compound; space group; case; functional; remark; result; experiment
Heusler Co2MnSi; Fm-3m; -0.8% biaxial strain parallel to (001); WC; -; "density of states within about 0.2 eV of the Fermi level 0.305 states/eV per atom; mean Fermi velocity 5.083 10⁵ m/s; spin polarisation near the Fermi level 97.74 %; largest spin moment on one atom 2.853 μB"; unstrained Co2MnSi (Heusler, Fm-3m): ordered moment = 3.57 μB (for Mn)
Cd2SnFe3; P4/mmm; cell parameters taken from Fe3GaCd2; TASK; -; "density of states within about 0.2 eV of the Fermi level 0.458 states/eV per atom; spin polarisation near the Fermi level -46.98 %; largest spin moment on one atom 3.058 μB"; -
TiGe2; P6222; -; WC; -; density of states within about 0.2 eV of the Fermi level 0.469 states/eV per atom; -
InCoMn2N; P4/mmm; -; WC; -; "density of states within about 0.2 eV of the Fermi level 0.915 states/eV per atom; spin polarisation near the Fermi level -16.31 %; largest spin moment on one atom 1.512 μB"; -
ZrY2N3; P-3m1; -; mBEEF; -; density of states within about 0.2 eV of the Fermi level 0.180 states/eV per atom; -
TiPt3Ag2; Cmmm; -; r²SCAN; -; density of states within about 0.2 eV of the Fermi level 0.414 states/eV per atom; -
Sc2BC2; I4/mmm; -; WC; -; density of states within about 0.2 eV of the Fermi level 0.369 states/eV per atom; -
Mo3Ti5; P4/mmm; -2.25% uniaxial deformation along [001]; PBEsol; -; "density of states within about 0.2 eV of the Fermi level 1.559 states/eV per atom; energy relative to the unstrained cell 2.439 meV/atom; uniaxial stress, positive in tension -2.436 GPa"; -
Co3Pd5; Pmm2; -; PBEsol; -; "density of states within about 0.2 eV of the Fermi level 1.106 states/eV per atom; spin polarisation near the Fermi level -58.73 %; largest spin moment on one atom 1.974 μB"; -
MoSe2; P21/m; -1.2% biaxial strain in the (001) plane; HSE06+D3(BJ); -; density of states within about 0.2 eV of the Fermi level 0.077 states/eV per atom; -
Hf5MoCo4; P4/mmm; -; v2-sregTM; -; "density of states within about 0.2 eV of the Fermi level 0.657 states/eV per atom; spin polarisation near the Fermi level 35.69 %; largest spin moment on one atom 1.216 μB"; -
TaNbC2; P-3m1; at 12 GPa; LDA; doubtful; density of states within about 0.2 eV of the Fermi level 0.467 states/eV per atom; -
Ga5N4P; I-4m2; +1% biaxial strain in the (001) plane, other dimensions held; WC; -; density of states within about 0.2 eV of the Fermi level 0.046 states/eV per atom; -
Ir5CrAs; P4/mmm; cell parameters taken from CrPt5As; r²SCAN; -; "density of states within about 0.2 eV of the Fermi level 0.673 states/eV per atom; spin polarisation near the Fermi level 26.86 %; largest spin moment on one atom 1.991 μB"; -
Sc3Cu2Li; P4/mmm; -; r2SCAN+SOC; -; density of states within about 0.2 eV of the Fermi level 0.777 states/eV per atom; -
MoTa2Cd; P4/mmm; -; LAK; doubtful; "density of states within about 0.2 eV of the Fermi level 0.323 states/eV per atom; mean Fermi velocity 2.700 10⁵ m/s"; -
Al2V5C3; R-3m; -; HISS; -; density of states within about 0.2 eV of the Fermi level 0.368 states/eV per atom; -
La4GeAsTe2; P2/m; +1% biaxial strain parallel to (010); PBEsol; -; "density of states within about 0.2 eV of the Fermi level 0.341 states/eV per atom; energy relative to the unstrained cell 2.195 meV/atom; mean in-plane stress, positive in tension 1.128 GPa"; -
VPt2S6; P-3m1; -; TPSS; -; "density of states within about 0.2 eV of the Fermi level 0.281 states/eV per atom; spin polarisation near the Fermi level 70.90 %; largest spin moment on one atom 1.228 μB"; -
Mg2NiAl; P63/mmc; -; HSE06; -; density of states within about 0.2 eV of the Fermi level 0.261 states/eV per atom; -
Ag9Li; P4/m; -; MVS; -; density of states within about 0.2 eV of the Fermi level 0.270 states/eV per atom; -
Ni2SSe2; R-3m; -; r²SCAN; -; density of states within about 0.2 eV of the Fermi level 0.624 states/eV per atom; -
ZnTi2N; P63/mmc; +2% biaxial strain parallel to (0001); r2SCAN+rVV10; -; density of states within about 0.2 eV of the Fermi level 0.433 states/eV per atom; -
GaAgTe2; I4/mcm; -; r²SCAN; -; density of states within about 0.2 eV of the Fermi level 0.123 states/eV per atom; -
Cd3SbI3; Pm-3m; -; HSE06; -; density of states within about 0.2 eV of the Fermi level 0.165 states/eV per atom; -
Fe2Si; P-3m1; -0.8% uniaxial deformation along [0001]; OFR2; -; "density of states within about 0.2 eV of the Fermi level 0.467 states/eV per atom; spin polarisation near the Fermi level 77.51 %; largest spin moment on one atom 2.569 μB"; -
Fe3Ni5; P4/mmm; at 9 GPa; PBEsol; -; "density of states within about 0.2 eV of the Fermi level 0.798 states/eV per atom; spin polarisation near the Fermi level -35.05 %; largest spin moment on one atom 2.426 μB"; -
Al2MnGe; Cmcm; (010) plane strained biaxially by +3%, remaining dimensions unchanged; r²SCAN; -; "density of states within about 0.2 eV of the Fermi level 0.222 states/eV per atom; spin polarisation near the Fermi level 4.52 %; largest spin moment on one atom 1.063 μB"; -
Al5Cu2NiIr2; Cm; -; HSEsol; -; density of states within about 0.2 eV of the Fermi level 0.318 states/eV per atom; -
WNi5Al4; P4/mmm; +3% biaxial strain in the (001) plane; HSE06; -; "density of states within about 0.2 eV of the Fermi level 0.423 states/eV per atom; mean in-plane stress, positive in tension 3.814 GPa"; -
YGe2; P6/mmm; -; optPBE-vdW; -; "density of states within about 0.2 eV of the Fermi level 0.481 states/eV per atom; mean Fermi velocity 6.637 10⁵ m/s"; -
CuS; F-43m; -; r²SCAN; -; "density of states within about 0.2 eV of the Fermi level 0.806 states/eV per atom; mean Fermi velocity 5.022 10⁵ m/s; energy relative to the C2/m structure -78.47 meV/atom"; -